Calculated properties

Formula & Symmetry & Case & Method & Remark & Result & experimental value \\
\hline
InGa$_4$As$_5$ & Cm, #8 & - & r²SCAN & - & length of lattice vector a 13.48 Å; lattice constant b 4.066 Å; c-axis lattice parameter 9.964 Å & - \\
MnRuFeGa & R3m, #160 & Zn on the Ga site, site fraction 1/8 & PBEsol & - & length of lattice vector a 4.086 Å; c-axis lattice parameter 9.986 Å; average distance from the impurity site to the 8 nearest atoms 2.508 Å; per-atom volume change ΔV/V$_0$ -0.147 % & - \\
HgZn5S3Se3 & Pmm2 & N substituting for S (site 2 of 3), 1 in 6 & r²SCAN & - & length of lattice vector a 3.873 Å; lattice constant b 3.915 Å; c-axis lattice parameter 16.76 Å; average distance from the impurity site to the 4 nearest atoms 1.970 Å; per-atom volume change ΔV/V$_0$ -4.189 % & - \\
LT-TiPtGe & - & Ta on the Ge site, site fraction 1/8 & r²SCAN & - & length of lattice vector a 5.990 Å; average distance from the impurity site to the 4 nearest atoms 2.554 Å; per-atom volume change ΔV/V$_0$ 2.194 % & - \\
In$_2$AlPSb$_2$ & P3m1, #156 & Cd on the In site (site 3 of 4), site fraction 1/16 & r²SCAN & - & length of lattice vector a 4.366 Å; c-axis lattice parameter 21.70 Å; average distance from the impurity site to the 4 nearest atoms 2.755 Å; per-atom volume change ΔV/V$_0$ -0.470 % & - \\
AuHgS & C2/m, #12 & - & r²SCAN & - & length of lattice vector a 6.461 Å; lattice constant b 7.012 Å; c-axis lattice parameter 7.309 Å; D$_{calc}$ 9.529 g/cm³; nearest-neighbor distance averaged over all atoms 2.363 Å; interaxial angle β in the conventional cell 115.3 deg & - \\
rutile-type silica & - & Se on the Si site, 25% Se-doped & HSE06 & - & length of lattice vector a 4.316 Å; c-axis lattice parameter 2.790 Å; average distance from the impurity site to the 6 nearest atoms 1.964 Å; per-atom volume change ΔV/V$_0$ 11.72 % & - \\
tellurium & Pm$\bar{3}$m, #221 & - & r²SCAN & - & length of lattice vector a 3.187 Å; D$_{calc}$ 6.544 g/cm³; nearest-neighbor distance averaged over all atoms 3.187 Å; shortest interatomic distance 3.187 Å & Te (rhombic): density 6.24 g/cm³ (293 K) \\
TaWS3Se & - & sheet & r²SCAN & - & length of lattice vector a 3.301 Å; lattice constant b 5.729 Å; vertical height h between the lowest and highest atoms 3.247 Å & - \\
Ba$_2$CuO$_3$ & Immm, #71 & Se on the O site (next to 1 Cu), site fraction 1/15 & r²SCAN & - & length of lattice vector a 3.821 Å; lattice constant b 4.357 Å; c-axis lattice parameter 13.11 Å; mean shortest interatomic distance from the doping site 2.236 Å; per-atom volume change ΔV/V$_0$ 6.862 % & - \\
Sr$_4$Sb$_2$O & I4mm, #107 & - & r²SCAN & - & length of lattice vector a 4.985 Å; c-axis lattice parameter 17.37 Å; D$_{calc}$ 4.692 g/cm³; nearest-neighbor distance averaged over all atoms 2.868 Å; shortest interatomic distance 2.496 Å & - \\
HfTiZr$_4$N$_2$ & C2/m, #12 & - & r²SCAN & - & length of lattice vector a 5.388 Å; lattice constant b 9.915 Å; c-axis lattice parameter 3.338 Å; D$_{calc}$ 7.343 g/cm³; nearest-neighbor distance averaged over all atoms 2.175 Å; mean Hf–neighbor distance (2 nearest neighbors) 2.176 Å & - \\
Ru2CuAl3 & P4/nmm & - & r²SCAN & - & length of lattice vector a 4.239 Å; c-axis lattice parameter 8.760 Å; D$_{calc}$ 7.312 g/cm³; nearest-neighbor distance averaged over all atoms 2.546 Å; shortest interatomic distance 2.534 Å & - \\
Nb$_6$SnS$_8$ & P$\bar{3}$, #147 & - & PBEsol & - & length of lattice vector a 9.474 Å; c-axis lattice parameter 3.355 Å & - \\
Ni$_3$AgIn$_2$ & P$\bar{6}$m2, #187 & Zn on the In site (6-fold site), site fraction 1/12 & r²SCAN & - & length of lattice vector a 5.110 Å; c-axis lattice parameter 4.355 Å; average distance from the impurity site to the 6 nearest atoms 2.494 Å; per-atom volume change ΔV/V$_0$ -1.010 % & - \\
beryllium telluride & F$\bar{4}$3m, #216 & Sn on the Te site, site fraction 1/27 & r²SCAN & - & length of lattice vector a 5.660 Å; average distance from the impurity site to the 4 nearest atoms 2.510 Å; per-atom volume change ΔV/V$_0$ 0.106 % & - \\
Sn$_2$Pt$_3$S$_2$Se$_8$ & P3m1, #156 & Br on the S site (next to 3 Pt), site fraction 1/6 & r2SCAN+D3(BJ) & - & length of lattice vector a 3.738 Å; c-axis lattice parameter 28.26 Å; average distance from the impurity site to the 3 nearest atoms 2.680 Å; per-atom volume change ΔV/V$_0$ 1.704 % & - \\
Ba$_3$Sr$_2$Al$_5$Sn & P$\bar{6}$m2, #187 & - & r²SCAN & - & length of lattice vector a 5.975 Å; c-axis lattice parameter 11.08 Å & - \\
Pt$_{13}$Ag$_3$ & P$\bar{6}$m2, #187 & - & PBEsol & - & length of lattice vector a 5.535 Å; c-axis lattice parameter 9.211 Å & - \\
Ti5Te4 & I4/m & Ga substituting for Ti (12-fold site), 1 in 15 & r²SCAN & - & length of lattice vector a 10.26 Å; c-axis lattice parameter 3.704 Å; average distance from the impurity site to the 12 nearest atoms 2.944 Å; per-atom volume change ΔV/V$_0$ -0.192 % & - \\
Mg$_3$Y$_3$Cu$_2$Zn & P31m, #157 & Pd on the Cu site, site fraction 1/6 & r²SCAN & - & length of lattice vector a 7.504 Å; c-axis lattice parameter 4.017 Å; average distance from the impurity site to the 9 nearest atoms 2.971 Å; per-atom volume change ΔV/V$_0$ 0.133 % & - \\
Sr$_2$TiOsO$_6$ & Fm$\bar{3}$m, #225 & N on the O site, site fraction 1/18 & r²SCAN & - & length of lattice vector a 7.847 Å; average distance from the impurity site to the 2 nearest atoms 1.893 Å; per-atom volume change ΔV/V$_0$ 0.168 % & - \\
LaAu$_2$Ge$_2$ & P4/nmm, #129 & - & r²SCAN & - & length of lattice vector a 4.498 Å; c-axis lattice parameter 10.41 Å & - \\
MgZnGa$_4$O$_8$ & R3m, #160 & Al on the Ga site (4-fold site), site fraction 1/16 & r²SCAN & - & length of lattice vector a 5.870 Å; c-axis lattice parameter 14.32 Å; average distance from the impurity site to the 4 nearest atoms 1.834 Å; per-atom volume change ΔV/V$_0$ -0.458 % & - \\
Mg$_2$AuAg & Fm$\bar{3}$m, #225 & - & r²SCAN & - & length of lattice vector a 6.560 Å; D$_{calc}$ 8.316 g/cm³; nearest-neighbor distance averaged over all atoms 2.841 Å; shortest interatomic distance 2.841 Å & - \\
Ag$_5$InSn$_2$ & I4/mmm, #139 & Si on the In site, site fraction 1/4 & r²SCAN & - & length of lattice vector a 6.052 Å; c-axis lattice parameter 8.599 Å; average distance from the impurity site to the 12 nearest atoms 2.980 Å; per-atom volume change ΔV/V$_0$ -1.017 % & - \\
BaV$_2$F$_6$ & P$\bar{3}$1m, #162 & - & HSE06 & not the ground state & length of lattice vector a 5.547 Å; c-axis lattice parameter 5.531 Å; D$_{calc}$ 3.980 g/cm³; nearest-neighbor distance averaged over all atoms 2.149 Å; shortest interatomic distance 2.091 Å & - \\
ScFe8Al3 & P3m1 & - & r²SCAN & - & length of lattice vector a 4.857 Å; c-axis lattice parameter 7.848 Å & - \\
Cd$_3$S$_2$Se & R3, #146 & - & r²SCAN & - & length of lattice vector a 7.317 Å; c-axis lattice parameter 20.63 Å & - \\
Ag2GeS3 & Cmc21 & In substituting for Ge, 1 in 6 & r²SCAN & - & length of lattice vector a 11.82 Å; lattice constant b 7.033 Å; c-axis lattice parameter 6.528 Å; average distance from the impurity site to the 4 nearest atoms 2.472 Å; per-atom volume change ΔV/V$_0$ 1.061 % & - \\
Y3NiAl3 & P-1 & Co substituting for Ni, 1 in 4 & PBEsol & - & length of lattice vector a 3.636 Å; lattice constant b 5.960 Å; c-axis lattice parameter 14.75 Å; average distance from the impurity site to the 8 nearest atoms 2.644 Å; per-atom volume change ΔV/V$_0$ -0.174 % & - \\
W$_3$GaAl$_3$Ge$_2$ & C2, #5 & Zn on the Al site (next to 3 Ga, 2 Ge and 5 W), site fraction 1/9 & r²SCAN & - & length of lattice vector a 4.835 Å; lattice constant b 8.362 Å; c-axis lattice parameter 6.662 Å; average distance from the impurity site to the 10 nearest atoms 2.729 Å; per-atom volume change ΔV/V$_0$ 0.015 % & - \\